DFT results

Crystal & Space group & System & Functional & Remark & Binding energy (positive for attraction) [eV] \\
\hline
Cu & Fm-3m & H-P pair (interstitial H and P on Cu's site), 108-site supercell, 4.01 Å apart, sharing 1 host neighbour, H beside 6 Cu & DFT-r2SCAN & not checked against measurements & -0.019 \\